Simulation summary

Compound; Space group; Method; Remark; Energy of mixing from La2CuAuZn4Ge2 and La2CuAuZn4Sn2 in the Amm2 structure [meV/atom]
La2CuAuZn4SnGe; No. 38; WC; doubtful: it includes the strain energy of another functional's geometry; -3.764